r2SCAN+rVV10 gives the etch step (*Si)SiCl3 + *Si-Cl → *Si-*Si + SiCl4(g), where the two that stay were already bonded before the step (SiCl4 leaving, with a neighbour's Cl; once the site has reacted with 2 HCl) on dimer-reconstructed Si(100)-(2×1) surface with each dimer atom capped by one Cl (simulation cell with a 1.18 nm² cross-section parallel to the surface) (remark: this method missed its lab check on desorption; includes the strain of a crowded layer) an overall reaction energy to the desorbed products of 1.07 eV and a desorption energy of the gaseous reaction product of 0.31 eV.

ωB97X-D3(BJ) gives gaseous TaCl5(py) (name: pentachloro(pyridine)tantalum) a largest ∠Cl–Ta–N of 180 deg.

DFT-r2SCAN predicts that interstitial hydrogen in amorphous indium gallium zinc oxide (In:Ga:Zn = 4:1:1) (q = -1, O–H group with O–Zn = 2.06 Å, O–In = 2.28, 2.32 Å, H···O = 2.29 Å to the next O) (remark: a learned potential made the glass; this method's wavenumbers just missed their lab check) has a harmonic wavenumber of the O–H stretching mode of 3698 1/cm, a r(O–H) of 0.969 Å and a net atomic charge of H from Bader analysis of 0.57 e.

DD-PBE0 on HSE06 geometries gives substitutional Mg (MgC) in carbon (C) (space group Fd-3m, no. 227) (charge 0, spin 1, about C3v symmetry, nucleus: Mg with 12 C at 1.83 to 2.56 Å, part of the defect, 1.86 Å from the atom with the most spin) (remark: the isotropic part lacks core polarization) a ²⁵Mg Fermi contact term a_iso of 10.5 MHz and an anisotropic ²⁵Mg hyperfine coupling constant b (A∥ = a + 2b) of 3.71 MHz.

PBEsol ΔSCF on r2SCAN+rVV10 geometries predicts that a C atom (bonded to 2 H, N and C; one of 4 alike) of gaseous bis(diethylamino)silane (SiH2(NEt2)2) (isolated molecule) has a binding energy E_b of the carbon 1s level with respect to the vacuum level on a scale anchored to one measured peak of 291.16 eV and a C 1s XPS peak shift in binding energy, referenced to C with 4 bonded H neighbours in CH4 vapour of 0.32 eV.

rev-vdW-DF2 predicts that the reaction Ti(CH3CH(CH3)O)3(NH)* → Ti(CH3CH(CH3)O)2(NH)* + CH3CH(CH3)O* on N/Ti-terminated TiN(100) (remark: this method missed its lab check) has a forward activation barrier from the adsorbed reactant of 1.32 eV.

ωB97M-V/SMD//B3LYP-D4 gives the third transition state in the aqueous cleavage of the Si-O bond of Si(OH)2F-OSiH3 (a cluster model of SiO2) by water (helped by HF) (3 further explicit waters, etchant at 1 mol/L, associative path; at this point: Si-O breaks) a Si-O Wiberg bond order (bond to the leaving group) of 0.21, an intrinsic atomic orbital partial charge on the central silicon atom of 1.96 e and an IAO atomic charge on the departing O atom of -0.88 e.

RPBE//rev-vdW-DF2 predicts that an additional CO on Rh(111) already covered with 6.0 CO/nm² (1.01 nm² of surface per periodic cell) (remark: the same calculation in rev-vdW-DF2 missed its lab check on clean surfaces) has an adsorbate binding energy (negative = attractive) of -1.37 eV and an adsorption energy difference from the bare surface (positive if weaker) of 0.21 eV.

rev-vdW-DF2//r2SCAN+rVV10 gives the reaction O-H* + Mo(C6H6)2 → O-Mo(C6H6)(C6H6·H)* at a full inhibitor layer of bis(dimethylamino)dimethylsilane (bound by SiMe2(NMe2)2 + H* → SiC4H12N* + C2H7N; 2.1 per nm²) on amorphous SiO2 surface with an OH density of 4.1 nm⁻² (cell footprint 1.45 nm²) (remark: not checked against measurements; one patch of a glass that a learned potential made; the slab has a lower form) a ΔE‡ (from the adsorbed state) of 2.53 eV.

transition-state theory with Eckart tunneling on r2SCAN-D4//ωB97X-D3(BJ) gives the gas-phase reaction Al(CH3CH(CH3)O)(CH3)2 + Si(O)(OSiH3)3 → Al(CH3CH(CH2)O)(CH3)2 + Si(OH)(OSiH3)3 (second reactant: a molecular model of a non-bridging oxygen, which is an Si-O radical; surface modeled: silica) (remark: not checked against measurements; in ωB97M-V at 300 °C it's limited by collisions, so only an upper bound; the pair has a much lower bound form, so the molecule may stay on the site instead; overstated, as the saddle lies below the reactants; the pair may be trapped as a complex) a log10 k_HPL at 100 °C (k in cm³/molecule/s) of -9.6, a log10 k_HPL at 200 °C (k in cm³/molecule/s) of -9.5, a log10 k_HPL at 300 °C (k in cm³/molecule/s) of -9.5 and a log10 k_HPL at 400 °C (k in cm³/molecule/s) of -9.5.

r2SCAN+rVV10 gives a free-standing wurtzite (P6_3mc) AlN(0001) slab with 5 cation layers (bare, faces named by its polarization as cut) (remark: not checked against measurements; the film left that phase as it relaxed, and what it became depends on the search) a mean d(M–N_3c) at the P⁻ surface of 1.79 Å and a Bader charge averaged over N atoms bound to 3 cations on the face with negative polarization charge of -2.40 e.

rev-vdW-DF2 gives SiBrCH3 adsorbed on Si-terminated Mo3Si(110) (remark: this method missed its lab check; some starts fell apart, so it may be short-lived) an E_form using CH4, SiH4, HBr and H2 gases as references of -1.71 eV.

rev-vdW-DF2 + harmonic transition-state theory gives inward transport of atomic sulfur at the RuAl (100) facet terminated by aluminum (θ_S = 1.4 atoms/nm², lowest surface minimum → lowest subsurface minimum ≤ 2.15 Å deep) (remark: not checked against measurements; the saddle leads to a state with a displaced host atom) a log₁₀ rate constant (s⁻¹) at 200 °C of -40.4, a log₁₀ rate constant (s⁻¹) at 300 °C of -31.3 and a log₁₀ rate constant (s⁻¹) at 400 °C of -25.0.

ωB97M-V/SMD//B3LYP-D4 gives the second transition state in the aqueous oxidation of the Ge-Te bond of GeH2(OH)-TeGeH3 (a cluster model of GeTe) by Br2 (3 further explicit waters, etchant at 1 mol/L, multistep oxidation; at this point: Ge-O forms, Ge-Te breaks and Br-Br breaks) (remark: the vibrations don't confirm a saddle) a Ge-Te Wiberg bond order (bond to the leaving group) of 0.81, an intrinsic atomic orbital partial charge on the central germanium atom of 0.83 e and an IAO atomic charge on the departing Te atom of 0.49 e.

rev-vdW-DF2//r2SCAN+rVV10 predicts that trisilylamine adsorbed on bare MgO(100) (molecularly adsorbed at 0.71 per nm²) (remark: not checked against measurements; at best metastable, as a reacted form is lower in r2SCAN+rVV10) has an electronic adsorption energy ΔE_ads, exothermic negative of -0.86 eV.

ωB97M-V//ωB97X-D3(BJ) predicts that gaseous Hf(NMe2)2(OH) (name: bis(dimethylamido)(hydroxo)hafnium) has a Hf 5d component of the MO emptied upon vertical ionization of 58 %, a Hf 6s component of the MO emptied upon vertical ionization of 37 % and a root-mean-square orbital radius r_rms of the electron removed by vertical ionization of 1.8 Å.

HSE06 (relaxed in HSE06) + transition-state theory with r2SCAN prefactors gives an O vacancy in amorphous In-Ga-Zn oxide (In:Ga:Zn = 4:2:3) (168-atom sample no. 4) (remark: a learned potential made the glass; not checked against measurements) a log10 of the effective defect diffusivity in cm²/s at 100 °C, Fermi level at the conduction band minimum, including trapping at charge 0 of -18.7, a log10 of the effective defect diffusivity in cm²/s at 200 °C, Fermi level at the conduction band minimum, including trapping at charge 0 of -15.2, a log10 of the effective defect diffusivity in cm²/s at 300 °C, Fermi level at the conduction band minimum, including trapping at charge 0 of -12.9 and a log10 of the effective defect diffusivity in cm²/s at 400 °C, Fermi level at the conduction band minimum, including trapping at charge 0 of -11.3.

harmonic transition-state theory on r2SCAN+rVV10//rev-vdW-DF2 gives WO* → W* + O* on W(110) (remark: the same calculation in rev-vdW-DF2 missed its lab check on barriers) a log10(k_f/s⁻¹) at 200 °C of 4.9, a log10(k_f/s⁻¹) at 300 °C of 6.3, a log10(k_f/s⁻¹) at 400 °C of 7.2 and a common logarithm of the rate constant of the back reaction in s⁻¹ per site, at 300 °C and unit coverages of 0.1.

scalar-relativistic Hartree-Fock predicts that a pair of neutral He and Mo atoms in vacuum (head-on impact, CM-frame energies, lowest electronic state obtained) (remark: not checked against measurements) has a turning-point distance for a collision energy of 1000 eV of 0.263 Å and a turning-point distance for a collision energy of 3000 eV of 0.1477 Å.

DFT-PBEsol predicts that Ti at the coincidence interface of Cu(111) with bcc Ta(110) (one solute atom per 0.78 nm², matched at 14:10 surface cells, rotated by 10.2°, Ta strained by 3.1% and -2.7%) (remark: not checked against measurements; an idealized interface, with no sites tried inside the Ta) has a lowest segregation energy, referenced to a substitutional site in bulk Cu (negative values favour segregation) of -0.31 eV.

ωB97X-D3(BJ) gives the WHCl5···Al(CH3)2Cl product complex formed by gas-phase ligand exchange between WCl6 and AlH(CH3)2 (multiplicity = 1) a W–Cl distance (bond broken in the reaction) of 3.78 Å, a Mayer bond index of the W-Cl bond that the reaction cleaves of 0.04, an Al–H distance (bond broken in the reaction) of 2.79 Å, a Mayer bond index of the Al-H bond that the reaction cleaves of 0.00, a tungsten–hydrogen distance for the bond that the reaction forms of 1.66 Å and a MBO(W–H) for the bond formed during the reaction of 0.79.

r2SCAN with semicore states predicts that an O atom (bonded to 3 Ga at 1.86 to 1.94 Å) (the higher in coupling of 2 such) in Ga2O3 with an amorphous structure (quenched sample no. 4, free of defects) (remark: such values missed their lab check; a learned potential made the glass) has a ¹⁷O quadrupole coupling C_Q (eQV_zz/h) of 6.55 MHz.

DFT-r2SCAN predicts that Pd_i diffusion in 4H-silicon carbide (space group P63mc, no. 186) (path: the lowest for long-range travel within one plane, charge 0) (remark: a rival form or path lies close; not checked against measurements) has an activation energy for migration under hydrostatic strain, volume change -1.5% of 0.882 eV, an activation energy for migration under hydrostatic strain, volume change +1.5% of 0.774 eV, an activation energy for migration under -2% biaxial strain in the (001) plane of 0.847 eV, an activation energy for migration under +2% biaxial strain in the (001) plane of 0.733 eV, an activation energy for migration in the most favorable orientation, uniaxially stressed along [100] to -1% strain of 0.761 eV and an activation energy for migration in the most favorable orientation, uniaxially stressed along [100] to +1% strain of 0.754 eV.

DFT-r2SCAN gives titanium at the coincidence-lattice interface of copper (111) with the (0001) face of β-phase Si3N4 (substituting for Cu on the interface plane, one solute atom per 0.50 nm², matched at 9:1 surface cells, rotated by 0°, Si3N4 strained by -0.3% and -0.3%) (remark: not checked against measurements; an idealized interface, with no sites tried inside the Si3N4) a segregation energy relative to a substitutional site in bulk Cu (negative = favorable segregation) of -0.80 eV.

DFT-HSE06 gives an O vacancy near the interface of amorphous HfO2 on amorphous In3GaZn2O8 (2.0 Å into the amorphous In3GaZn2O8 from interface 2, total charge +1, reaction: H in the O vacancy → the vacancy + H on a nearby anion) (remark: one path at one site in one model; may include a change elsewhere in the stack; not checked against measurements) an activation barrier in the forward direction of 1.43 eV, a reverse activation energy of 1.15 eV and an energy of the final state relative to the initial state of 0.28 eV.

rev-vdW-DF2 gives Mo((CH3)3CN)2(N(CH3)2)2(NH2) adsorbed on Mo/N-terminated β-Mo2N(001) (remark: this method missed its lab check) an energy of formation from Mo(s), CH4(g), NH3(g) and H2(g) of 5.18 eV.

rev-vdW-DF2//r2SCAN+rVV10 gives tBuCOOH adsorbed on hydroxylated monoclinic ZrO2(-111), with 4.5 bridging OH per nm² (coverage 0.75 per nm², reacted: split into C5H9O2 (on Zr) and H (on O), 1 O-H bond opened) (remark: not checked against measurements; other products may be lower) a reactive chemisorption energy, gas-phase reference (negative = exothermic) of -1.57 eV.

DFT-HSE06 predicts that Re incorporated on the In sublattice (ReIn) in bixbyite indium sesquioxide (space group Ia-3, no. 206) (lowest-energy structure taken separately for each charge) (remark: the supercell may bias an open shell's anisotropy; not checked against measurements) has a min eig(P_ij), elastic dipole tensor, q = +1, E_F − E_VBM = 0 (positive for expansion) of -4.5 eV, a median eigenvalue of P_ij for q = +1 and E_F = E_v (positive = lattice expansion) of -4.5 eV and a P_1 in the +1 charge state for E_F = E_v (elastic dipole principal values ordered P_1 ≥ P_2 ≥ P_3, positive for dilatation of the crystal) of -4.2 eV.

rev-vdW-DF2//r2SCAN+rVV10 gives the reaction Zn(THF)2* + 2 F* → Zn vacancy + ZnF2(THF)2(g) at a top Zn atom (originally bonded to 4 F and 1 O) on F-terminated wurtzite ZnO(10-10) with 11.9 F/nm² (simulation cell with a 1.34 nm² cross-section parallel to the surface) (remark: not checked against measurements; the surface is metastable, as it has a lower form) an E_des of the etch product of 2.59 eV.

r2SCAN+rVV10 predicts that a surface N atom (bonded to 2 Si, and to Si of the adsorbate; 0.1 Å below the adsorbate-free surface's top heavy atom) beside the adsorbed product of the step SiMe3(NMe2) → SiMe3* + NMe2* on bare (0001) face of beta-Si3N4 (θ = 0.67 nm⁻²) (remark: the surface is metastable, as it has a lower form; the product may have lower forms) has a length of the shortest nitrogen–silicon bond of 1.74 Å, a maximum N–Si bond length of 1.76 Å and a N(surface)-Si(adsorbate) bond distance of 1.79 Å.

LAK on r2SCAN geometries predicts that an O atom (bonded to 4 Zn; 3.46 Å from the defect) at an O vacancy (charge 0; the missing O was bonded to 3 In and 1 Zn; nearest metals Zn at 1.8 Å, In at 2.0 Å, In at 2.5 Å, In at 2.7 Å and Zn at 2.8 Å) in amorphous oxide of In and Zn in the atomic ratio 1:1 (remark: such values missed their lab check; a learned potential made the glass) has a ¹⁷O quadrupole coupling C_Q (eQV_zz/h) of 2.48 MHz.

ωB97M-V//ωB97X-D3(BJ) gives gaseous Ta(NEtMe) (name: (ethylmethylamido)tantalum) (remark: not checked against measurements; not a one-electron transition, so may not be a spectrum's first strong band) a vertical ionisation energy (VIE) of 6.68 eV.